Computed values

crystal	system	method	remark	integrated IR absorption intensity per cell, polarised along the surface normal [km/mol]
bare silicon (001) surface with a 2×1 reconstruction	band of the Si-H stretch of SiH bonded to C and two Cl (one mode per cell) at the reacting site after the step SiH2Cl2(g) → SiHCl2* + H* (at the two atoms of one dimer (bare Si and bare C)), 2.4 nm² surface cell	r2SCAN+rVV10	not checked against measurements; this method's intensities are noisy on Si and Ge, and weak ones by twofold or more; the product may have lower forms	0.5